At the r2SCAN+rVV10 level, LaPd3Bi3 (space group P63/m) shows a volume of 24.3 A^3/atom.
According to r2SCAN, Sn<sub>2</sub>InMg<sub>2</sub> (space group No. 127) has a volume of 24.9 A^3/atom.
According to r2SCAN, Ag<sub>4</sub>Cu<sub>2</sub>Ca<sub>3</sub> (space group No. 12) has a volume of 21.6 A^3/atom.
According to r2SCAN+rVV10, PuCaKBr<sub>6</sub> (space group No. 163) has a volume of 36.2 A^3/atom.
According to r2SCAN+U+rVV10, PdMn<sub>2</sub>Rb<sub>3</sub>Cl<sub>9</sub> (space group No. 164) has a volume of 24.9 A^3/atom.
At the r2SCAN+U level, Mn2PuO6 (space group Pnnm) shows a volume of 12.3 A^3/atom.
According to r2SCAN, Ga<sub>2</sub>PdZr<sub>2</sub> (space group No. 127) has a volume of 18.0 A^3/atom.
According to r2SCAN+U+rVV10, MnHgNa<sub>2</sub>Br<sub>6</sub> (space group No. 146) has a volume of 27.8 A^3/atom.
At the r2SCAN+rVV10 level, Cd<sub>5</sub>CsCl<sub>11</sub> (space group No. 12) shows a volume of 27.4 A^3/atom.
At the r2SCAN+rVV10 level, Cs<sub>2</sub>Ge<sub>3</sub>Cl<sub>8</sub> (space group No. 12) shows a volume of 31.3 A^3/atom.
According to r2SCAN, Au<sub>3</sub>SrSi (space group No. 129) has a volume of 21.4 A^3/atom.
According to r2SCAN, Ni<sub>15</sub>Fe<sub>4</sub>Si (space group No. 123) has a volume of 10.8 A^3/atom.
According to r2SCAN+rVV10, Tl<sub>3</sub>Na<sub>3</sub>GeI<sub>8</sub> (space group No. 166) has a volume of 38.7 A^3/atom.
At the r2SCAN+U level, MnFe2Sb2(PO4)6 (space group R-3) shows a volume of 12.6 A^3/atom.
According to r2SCAN, Ir<sub>2</sub>ZrSc<sub>2</sub> (space group No. 164) has a volume of 19.9 A^3/atom.
According to r2SCAN, Al<sub>10</sub>Mn<sub>2</sub>Zr (space group No. 63) has a volume of 15.5 A^3/atom.